{"formula": "B1 Ir2 Ni1 Y1", "sg": "No. 123", "xc": "r2SCAN", "shear modulus [GPa]": 87.6, "Young's modulus [GPa]": 231, "Poisson ratio": 0.32, "density [g/cm³]": 12.7, "hydrostatic bulk modulus [GPa]": 206, "universal anisotropy index": 0.66}
{"formula": "I6 Sn2 V1", "sg": "No. 12", "xc": "r²SCAN+U+rVV10", "band centre from the valence band top (filled shells, I 5p) [eV]": -2.82}